First-principles data

crystal & space group & system & functional & remark & indium-115 quadrupole coupling constant eQV_zz/h [MHz] & EFG asymmetry parameter η & integrated spin magnetization in the atom's Voronoi volume [electrons] & spin-up minus spin-down s occupation in the atom's PAW sphere [electrons] & p contribution to the site's PAW-sphere spin magnetisation [electrons] \\
\hline
InGaZnO$_4$ & No. 10 & $\mathrm{F_{i}}$-$\mathrm{F_{O}}$, Ga and Zn ordered in rows, charge +2, spin 1, on the O site with 2 Ga and 2 Zn at a mean 1.99 Å, about C1 symmetry, nucleus: In with 6 O at 2.15 to 2.24 Å, 3.08 Å from the atom with the most spin & hybrid DFT (HSE06) & the defect's images may have set the spin's place & 188 & 0.52 & -0.003 & -0.001 & -0.002 \\
bixbyite In$_2$O$_3$ & No. 206 & $\mathrm{Zn_{In}}$, charge 0, spin 1/2, on the In site with 6 O at a mean 2.19 Å, about C2 symmetry, nucleus: In with 6 O at 2.17 to 2.22 Å, 2.22 Å from the atom with the most spin, mean of 2 alike & hybrid DFT (HSE06) & a lower, rearranged state exists & 153 & 0.29 & -0.004 & -0.003 & -0.003 \\